DFT results

[r2SCAN meta-GGA] ZnAl4ON4 (space group P63mc): largest principal value of the r2SCAN BTE lattice thermal conductivity tensor at 300 K = 85.08 W m⁻¹ K⁻¹
[r2SCAN meta-GGA] monoclinic AgIn(SeO₄)₂ (space group #12): largest principal value of the r2SCAN BTE lattice thermal conductivity tensor at 300 K = 1.67 W m⁻¹ K⁻¹